Computed values

gaseous SbMe(NiPr2), name: (diisopropylamido)(methyl)antimony | ωB97M-V//ωB97X-D3(BJ) (remark: not checked against measurements) | IE_ad 6.20 eV
gaseous NMe2, name: dimethylaminyl radical | r²SCAN-D4//ωB97X-D3(BJ) (remark: not checked against measurements) | adiabatic ionization energy (rearranged cation) 5.99 eV
gaseous V(NtBu)Cl2, name: (tert-butylimido)dichlorovanadium | ωB97M-V//ωB97X-D3(BJ) (remark: not checked against measurements) | IE_ad 8.71 eV
gaseous Zr(GeH3)Cl3, name: trichloro(germyl)zirconium | r²SCAN-D4//ωB97X-D3(BJ) (remark: not checked against measurements) | adiabatic ionization energy (rearranged cation) 8.70 eV
gaseous As(iPr)3, name: triisopropylarsine | r²SCAN-D4//ωB97X-D3(BJ) | IE_ad 7.22 eV
gaseous SeCl(NMe2), name: chloro(dimethylamido)selenium | r²SCAN-D4//ωB97X-D3(BJ) (remark: not checked against measurements; the ion is at best metastable) | IE_ad 7.95 eV
gaseous RhF3, name: rhodium trifluoride | r²SCAN-D4//ωB97X-D3(BJ) (remark: not checked against measurements; a ground state's spin is unsure; this method's vertical and adiabatic electronic energies are in an impossible order, so at least one is poor) | IE_ad 11.28 eV
gaseous CrCp(CO), name: carbonyl(cyclopentadienyl)chromium | ωB97M-V//ωB97X-D3(BJ) (remark: not checked against measurements) | IE_ad 6.69 eV